Crystal  Space group  Case  Theory  Remark  Result
δ-titanium nitride  -  (110) single crystal, in-plane transport perpendicular to [1-10], fully diffuse surface scattering (p = 0)  r²SCAN + a Boltzmann size-effect model  not checked against measurements; its bulk resistivity comes from a calculation that missed its lab check  resistivity of a 5 nm wide square wire at 295 K 23.8 μΩ cm; resistivity of a 10 nm wide square wire at 295 K 20.1 μΩ cm; resistivity of a 20 nm wide square wire at 295 K 18.2 μΩ cm
bixbyite indium oxide  -  Au in an interstitial position (Au_i)  r²SCAN with HSE06 band edges  a lower state may be missing; spin-orbit coupling matters here, and is left out; less sure for a partly filled d or f shell; the host's gap may be too narrow  (2+/1+) double donor level above the valence band 0.98 eV; (2+/1+) double donor level below the conduction band 1.63 eV
glassy InGaZnO4  -  one He atom  r²SCAN on r²SCAN+rVV10 geometries  not checked against measurements; a learned potential made the glass  binding energy at the deepest site in the host (free gas as zero, negative if bound, median across 5 cells) 0.32 eV
AlH(CH3)F adsorbed on the Al/Ir-terminated IrAl(110) surface  -  -  rev-vdW-DF2  a bond is so stretched that an adsorbate may be little more than its pieces  d_Al–F of the adsorbed species 1.83 Å
CH2CH* → C2H2* + H* on C49 TiSi2(021) (Si-terminated, a < c < b setting)  -  -  harmonic transition-state theory on optB88-vdW//rev-vdW-DF2  the same calculation in rev-vdW-DF2 missed its lab check on barriers  log10(k1/s⁻¹), forward step, T = 200 °C 5.6; log10(k1/s⁻¹), forward step, T = 300 °C 6.8; log10(k1/s⁻¹), forward step, T = 400 °C 7.7; log10(k_rev/s⁻¹) at 300 °C, per site at unit coverages 7.9
C  Fd-3m  interstitial H, in its lowest form at each charge  DD-r²SCAN  -  acceptor ionization energy (0/1-) 4.14 eV; ∂(ε(0/-1) − E_VBM)/∂P 3 meV/GPa; pressure coefficient of EC − ε(0/-1) 2 meV/GPa
zinc-blende AlAs  F-43m  C on Al's site, charge +1, no free-carrier scattering, 1e20 defects/cm³  r²SCAN + T-matrix and Boltzmann transport  this method missed its lab check on dopants that give free carriers; the defect's scattering is probably a little low  loss of lattice thermal conductivity (LTC) at 300 K 51 %; increase in thermal resistivity at 300 K 10 m K/kW
In-Zn-O in the amorphous phase (In:Zn at. ratio 1:1)  -  Zn atom (bonded to 4 O at 1.90 to 2.09 Å), defect-free quenched configuration #1  r²SCAN with semicore states  such values missed their lab check; a learned potential made the glass; the sign means little, as η is near 1  C_Q (e²qQ/h) of ⁶⁷Zn -31.5 MHz
otherwise clean GaAs(001)-β2(2×4) surface  -  reaction AsH2* → AsH* + H* (decomposition of an adsorbed fragment; the group's H moves to a surface As atom that is three or more bonds from its site, and its As atom bonds to a surface Ga atom that is two bonds from its site) at a threefold atom at the trench's edge and the dimer atom that it bears (Ga-AsH2 and As-H), in-plane supercell area 2.55 nm²  RPBE//r²SCAN+rVV10  r2SCAN+rVV10 missed its lab check on barriers  forward activation energy 1.47 eV; energy barrier of the reverse step 0.83 eV
beta-Ga2O3 (C2/m) containing 1.6×10²¹ indium atoms per cubic centimeter in place of 4.17% of its gallium atoms  -  neutral dopants periodically arranged on Cs sites with 6-fold oxygen coordination, undoped lattice constants from r2SCAN, SOC omitted  TASK on r²SCAN geometries  not checked against measurements  CB group velocity divided by that of the pristine host, corrected for supercell folding and taken at the level one electron per impurity atom would reach 1; unfolded conduction-band spectral weight at the Fermi level expected for one electron per dopant 99 %; In character of the CB (at EF for 1 e⁻ per dopant) 2.6 %; replaced-atom character of the undoped conduction band at the energy corresponding to a filling of one electron per dopant 2.1 %
wurtzite gallium nitride  #186  N self-interstitial (N_i), charge +2, spin 1/2, about C1 symmetry, nucleus: Ga with 4 N at 1.88 to 2.05 Å, 2.7 Å from the atom with the most spin  DD-PBE0 on HSE06 geometries  the isotropic part lacks core polarization  isotropic hf interaction constant a of ⁶⁹Ga 67.2 MHz; b(⁶⁹Ga) (axial hf term, A∥ = a + 2b) 20.6 MHz
TaI3 on Al-terminated Al3Ta(110)  -  -  optB88-vdW//rev-vdW-DF2  the same calculation in rev-vdW-DF2 missed its lab check on binding energies  adsorption Gibbs free energy ΔG_ads(T, p) at T = 200 °C and p = 10 Pa, harmonic approximation -3.13 eV; adsorption Gibbs free energy ΔG_ads(T, p) at T = 300 °C and p = 10 Pa, harmonic approximation -2.84 eV; adsorption Gibbs free energy ΔG_ads(T, p) at T = 400 °C and p = 10 Pa, harmonic approximation -2.55 eV